| compound | space group | method | remark | harmonic mean of the directional hole effective masses [m₀] |
|---|---|---|---|---|
| Ba2SnTiO6 | Fm-3m | PBE | doubtful | 1.091 |